DFT results

ScAl3O6 (space group R3), Ti substituting for Sc, 1 in 4 by PBEsol+U → net spin moment of the cell 1 μB, largest spin moment on one atom 0.890 μB
Al2SiO5 (space group Pnnm), Ge substituting for Al (6-fold site), 1 in 8 by DFT-PBEsol (remark: doubtful) → net spin moment of the cell 0.499 μB, largest spin moment on one atom 0.183 μB
ordered W$_{0.5}$Mo$_{0.5}$S$_{2}$ (space group R3m), neutral W vacancy defect, 24-site supercell by DFT (LDA) (remark: doubtful) → net spin moment of the cell 0.000 μB
rutile-type SiO$_{2}$, neutral Si vacancy defect, 24-site supercell by DFT-PBEsol (remark: doubtful: the moment doesn't fit the electron count, so bands are partly filled on this k-mesh) → net spin moment of the cell 3.088 μB, largest spin moment on one atom 0.433 μB
H$_{2}$CdO$_{2}$, substitutional P on the O site in a sheet, 25% P-doped by DFT-PBE (remark: doubtful) → net spin moment of the cell 0.143 μB, largest spin moment on one atom 0.013 μB
indium gallium nitride InGa$_{2}$N$_{3}$ (space group P3m1), substitutional Ge on the Ga site (site 4 of 4), 25% Ge-doped by AM05 (remark: doubtful) → net spin moment of the cell 0.100 μB, largest spin moment on one atom 0.025 μB
ordered Ge$_{0.5}$Si$_{0.5}$O$_{2}$ (space group P2/c), neutral Si vacancy defect, 24-site supercell by PBE+D3 → net spin moment of the cell 4 μB, largest spin moment on one atom 0.511 μB
copper iron tin sulfide Cu$_{2}$FeSnS$_{4}$ (space group Fmm2), substitutional Sb on the Sn site, sublattice concentration 1/4 by DFT-r2SCAN (remark: doubtful) → net spin moment of the cell 0.275 μB, largest spin moment on one atom 3.268 μB
ordered Sc$_{0.5}$In$_{0.5}$N (space group P4/mmm), substitutional O on the N site (next to 2 In and 4 Sc), sublattice concentration 1/16 by DFT-PBEsol (remark: doubtful) → net spin moment of the cell 0.255 μB, largest spin moment on one atom 0.024 μB
WMoO6 (space group P4cc), Ta substituting for Mo, 1 in 4 by PBE+U (remark: doubtful) → net spin moment of the cell 0.002 μB, largest spin moment on one atom 0.000 μB
hafnium zirconium titanium oxide HfZr$_{2}$TiO$_{8}$ (space group I-4), substitutional Lu on the Zr site (8-fold site), 25% Lu-doped by DFT-r2SCAN (remark: doubtful) → net spin moment of the cell 1 μB
GaIn$_{3}$TeSe$_{3}$ (space group P3m1), substitutional Sb on the Te site, sublattice concentration 1/4 by rev-vdW-DF2 (remark: doubtful) → net spin moment of the cell 0.001 μB, largest spin moment on one atom 0.000 μB
B$_{2}$PN (space group P-4m2), substitutional Si on the B site, 6.25% Si-doped by DFT-HSE06 (remark: doubtful) → net spin moment of the cell 0.000 μB, largest spin moment on one atom 0.000 μB
vacancy-ordered double perovskite SnRb$_{2}$Cl$_{6}$ (space group Fm-3m), neutral Rb vacancy defect, 36-site supercell by rSCAN → net spin moment of the cell 1 μB, largest spin moment on one atom 0.036 μB
BiSbS$_{3}$, substitutional Pb on the Bi site in a sheet, sublattice concentration 1/4 by DFT-PBEsol (remark: doubtful: the moment doesn't fit the electron count, so bands are partly filled on this k-mesh) → net spin moment of the cell 0.794 μB, largest spin moment on one atom 0.078 μB
La$_{2}$SrP$_{2}$Cl$_{2}$ (space group Cc), neutral La vacancy defect (site 2 of 2), 28-site supercell by DFT-PBEsol (remark: doubtful) → net spin moment of the cell 0.436 μB, largest spin moment on one atom 0.040 μB
gallium aluminum phosphide GaAl$_{2}$P$_{3}$ (space group P3m1), substitutional Si on the P site (next to 1 Al and 3 Ga), 8.33% Si-doped by DFT-PBE (remark: doubtful: the moment doesn't fit the electron count, so bands are partly filled on this k-mesh) → net spin moment of the cell 0.554 μB, largest spin moment on one atom 0.080 μB
4H-ZnS (space group P6$_{3}$mc), substitutional In on the Zn site (site 2 of 2), 25% In-doped by DFT-PBE (remark: doubtful) → net spin moment of the cell 0.003 μB, largest spin moment on one atom 0.001 μB
cobalt zinc silicide Co$_{3}$ZnSi$_{5}$ (space group P3m1), neutral Co-on-Zn antisite, 36-site supercell by DFT-PBE (remark: doubtful) → net spin moment of the cell 0.810 μB
Zn$_{2}$Cd$_{2}$Se$_{3}$Te (space group Pmm2), substitutional Sb on the Se site (site 2 of 2), sublattice concentration 1/12 by DFT-PBE (remark: doubtful) → net spin moment of the cell 0.134 μB, largest spin moment on one atom 0.021 μB
melilite-type ZnBa$_{2}$Ge$_{2}$O$_{7}$, neutral Ba vacancy defect, 24-site supercell by DFT-PBEsol → net spin moment of the cell 2 μB, largest spin moment on one atom 0.178 μB
yttrium scandium aluminum nitride Y$_{3}$Sc$_{2}$Al$_{2}$N$_{7}$ (space group R3m), substitutional O on the N site (site 2 of 7), sublattice concentration 1/21 by DFT-PBE (remark: doubtful) → net spin moment of the cell 0.348 μB, largest spin moment on one atom 0.026 μB
Ga$_{3}$InSe$_{2}$S$_{2}$ (space group P3m1), substitutional Pb on the Ga site (next to 1 Ga and 3 Se), sublattice concentration 1/12 by PBE+D3(BJ) (remark: doubtful: the moment doesn't fit the electron count, so bands are partly filled on this k-mesh) → net spin moment of the cell 0.556 μB, largest spin moment on one atom 0.111 μB
YAl3O6 (space group R3), Ge substituting for Al (site 1 of 3), 8.33% Ge by DFT-r2SCAN → net spin moment of the cell 1 μB, largest spin moment on one atom 0.331 μB